Computed values

LiMgPtGa in P-3m1 was studied in r2SCAN+rVV10, where its density ρ equals 7.51 g/cm³, its energy relative to competing phases equals 43 meV per atom, its cohesive energy Ec equals 3.80 eV atom⁻¹ and its density of states at the Fermi level equals 0.36 per eV per atom.